Simulation summary

According to transition-state theory on RPBE//r²SCAN+rVV10, the reaction H* + H* → H2(g) (recombinative desorption) with one atom from each of two neighbouring top atoms that aren't dimerised (GeH-H and GeH-H) on H-covered Si(001)-2×1, with its top layer of Ge (2.36 nm² supercell) (remark: r2SCAN+rVV10 missed its lab check on barriers; a lower path may exist) has a log10 k (k in s⁻¹) at 400 °C of -0.1, a log10 k (k in s⁻¹) at 600 °C of 3.2, a log10 k (k in s⁻¹) at 800 °C of 5.3 and a log10 k (k in s⁻¹) at 1000 °C of 6.7.

According to transition-state theory on ωB97M-V//r²SCAN+rVV10 with a CCSD(T) cluster correction, the etch step (*O)Si(CH3)3 + HCl(g) + H2O(g) → (*O)SiCl(CH3)2 + CH4(g) + H2O(g) (HCl replacing CH3, with H2O as the proton's relay) on α-cristobalite SiO2(101) with mixed OSiMe3/OH termination (2.4 and 2.4 nm⁻², respectively) (1.63 nm² supercell) (remark: r2SCAN+rVV10 missed its lab check on barriers; a higher saddle may lie on the way) has a log10(k/s⁻¹) from the adsorbed state at 25 °C of -30.2, a log10(k/s⁻¹) from the adsorbed state at 250 °C of -11.8 and a log10(k/s⁻¹) from the adsorbed state at 600 °C of -2.0.